Pt$_4$RhV$_5$ (No. 123), (110)-oriented surface, slab thickness = 7.6 Å by optB88-vdW -> density of states within about 0.2 eV of the Fermi level 1.316 states/eV per atom
RuVO$_3$ (No. 2), (010)-oriented surface, slab thickness = 12.7 Å by DFT-PBEsol -> density of states within about 0.2 eV of the Fermi level 0.469 states/eV per atom, spin polarisation near the Fermi level 38.86 %, largest spin moment on one atom 0.977 μB
Ni$_4$Co (No. 12), (100)-oriented surface, slab thickness = 10.6 Å by DFT-PBEsol -> density of states within about 0.2 eV of the Fermi level 1.405 states/eV per atom, spin polarisation near the Fermi level -77.38 %, largest spin moment on one atom 1.783 μB
Zr$_6$N$_5$O (No. 12), (010)-oriented surface, slab thickness = 14.5 Å by BLYP -> density of states within about 0.2 eV of the Fermi level 0.510 states/eV per atom